Simulation summary

Crystal, Symmetry, Functional, Result
CdCl2-type NiI₂, -, r²SCAN+U+rVV10, avg. Bader charge (Ni) 0.77 e; avg. Bader charge (I) -0.39 e
Li₆Y(BO₃)₃, No. 14, DFT-r2SCAN, avg. Bader charge (Li) 0.90 e; avg. Bader charge (Y) 2.29 e; avg. Bader charge (B) 2.40 e; avg. Bader charge (O) -1.65 e
Y₂PdSi₃, No. 69, DFT-r2SCAN, avg. Bader charge (Y) 1.73 e; avg. Bader charge (Pd) -1.46 e; avg. Bader charge (Si) -0.66 e
MnTi(SO₄)₃, No. 161, r²SCAN+U, avg. Bader charge (Mn) 1.68 e; avg. Bader charge (Ti) 2.49 e; avg. Bader charge (S) 4.13 e; avg. Bader charge (O) -1.38 e
CeBiNSe₂, No. 129, r²SCAN+rVV10, avg. Bader charge (Ce) 2.04 e; avg. Bader charge (Bi) 1.10 e; avg. Bader charge (N) -1.40 e; avg. Bader charge (Se) -0.87 e
In₂VBr₄, No. 55, r²SCAN+U+rVV10, avg. Bader charge (In) 0.71 e; avg. Bader charge (V) 1.35 e; avg. Bader charge (Br) -0.69 e
Ba2Pd2Ge, Fdd2, DFT-r2SCAN, avg. Bader charge (Ba) 1.17 e; avg. Bader charge (Pd) -0.85 e; avg. Bader charge (Ge) -0.64 e
ScIr₂Al₂, No. 127, DFT-r2SCAN, avg. Bader charge (Sc) 1.49 e; avg. Bader charge (Ir) -2.79 e; avg. Bader charge (Al) 2.04 e